First-principles data

an α-In2Se3-type monolayer of In2S3, at +4% biaxial strain, uniform polarization reversal at fixed lattice, starting with the fourfold metal below and sixfold above, s is the path length over all atoms
functional: r²SCAN+rVV10
remark: not checked against measurements
height of the middle anion above the metals' mean at s = 2.11 Å: 0.08 Å
height of the middle anion above the metals' mean at s = 2.4 Å: 0.00 Å